LDA run on ZnInAsTe (R3m), (11-20) surface, 4.3 Å film (remark: doubtful: it includes the strain energy of another functional's geometry) finished: surface energy = 0.50 J/m2